{"compound": "aluminium thiophosphate", "space_group": "P222", "method": "DFT-LDA", "calculated direct band gap [eV]": 2.458}